orthorhombic Rb2PdAuO4 (Amm2, no. 38) was studied in r²SCAN, where its magnetic moment per atom equals 0.12 μ_B/atom.
Within r²SCAN, TaFeRu2 (P4/mmm) is found to have a magnetic moment per atom of 0.00 μ_B/atom.
Within r²SCAN, monoclinic Y6Co2Rh (C2/m, no. 12) is found to have a magnetic moment per atom of 0.03 μ_B/atom.
Sc2InAl (Cmmm) was studied in r²SCAN, where its magnetic moment per atom equals 0.00 μ_B/atom.
Within r2SCAN+U, NaMnZr2F11 (C2/m) is found to have a magnetic moment per atom of 0.00 μ_B/atom.
C10H24Cl3CuN (P-1) was studied in r2SCAN+rVV10, where its magnetic moment per atom equals 0.03 μ_B/atom.
Within r²SCAN, monoclinic Nb2CoP (P21/m, no. 11) is found to have a magnetic moment per atom of 0.16 μ_B/atom.
Within r²SCAN, monoclinic Ta6CoRu5 (C2/m, no. 12) is found to have a magnetic moment per atom of 0.00 μ_B/atom.
Within r²SCAN, tetragonal Ni2PtZn (I-4m2, no. 119) is found to have a magnetic moment per atom of 0.37 μ_B/atom.
Within r2SCAN+U, CsRbNpO4 (I4mm) is found to have a magnetic moment per atom of 0.00 μ_B/atom.
orthorhombic Zr3FeZn2 (Cmmm, no. 65) was studied in r²SCAN, where its magnetic moment per atom equals 0.02 μ_B/atom.
Within r2SCAN+rVV10, orthorhombic CaGdCuTe3 (Cmcm, no. 63) is found to have a magnetic moment per atom of 0.00 μ_B/atom.